- the Σ7 (321)[-111] symmetric tilt grain boundary in bcc W, pulled along its normal at 0 K with the lateral lattice held, 60-site bicrystal 5.5 Å across at its narrowest with boundaries 13 Å apart, 520 eV cutoff, strain counted from the clean bicrystal's length: r²SCAN (remark: not fully relaxed) maximum void radius (center to nearest nucleus) at 18% strain 3.2 angstrom, greatest lateral slip between neighboring atoms at 18% applied strain 2.3 angstrom